Computed values

monoclinic Sc2HfSiO7 (Cm), using the Sc2TiSiO7 cell parameters | DFT (PBE) | mean nearest-neighbour distance 1.811 Å | avg. NN distance at the Hf site (4 neighbors) 1.944 Å
orthorhombic Li5PS4Cl2 (Amm2), uniaxial ε_[010] = +1.5%, ε⊥ = 0 | r2SCAN meta-GGA | mean nearest-neighbour distance 2.224 Å | shortest Li–neighbor distance in the first coordination shell 2.314 Å